Simulation summary

At the DFT (PBEsol) level, α-C2SiTi3 (+3% (10-10) biaxial strain) shows a DOS within ~0.4 eV of E_F of 0.326 states/eV per atom, a strain energy E_s of 26.79 meV atom⁻¹ and a direction-averaged in-plane stress σ_ip (positive for tension) of 11.52 GPa.
At the DFT (PBEsol) level, monoclinic Mg4NiPtS8 in C2/m (-1.6% [100] uniaxial strain) (remark: doubtful: the average over energy may be far from the value at the Fermi level itself, and can even change the other way) shows a DOS within ~0.4 eV of E_F of 0.382 states/eV per atom.
According to BLYP, orthorhombic Pd5Sn in Pmmn has a DOS within ~0.4 eV of E_F of 0.722 states/eV per atom.
According to HSEsol, orthorhombic Co6CuTi5 in Immm has a DOS within ~0.4 eV of E_F of 0.390 states/eV per atom.